First-principles data

| Compound | Space group | System | Method | Calculated bandgap energy [eV] |
|---|---|---|---|---|
| B3 In1 P4 | R3m, rhombohedral | - | rVV10 | 0.0 |
| B1 N1 | - | sheet | DFT (LDA) | 4.6 |